Computed values

According to DFT (PBEsol), SrPtSn2 [Cmcm] has an E_f of -0.77 eV atom⁻¹.
At the r2SCAN meta-GGA level, Ca2ScAg4Ge3 [P-4m2] shows an E_f of -0.35 eV atom⁻¹.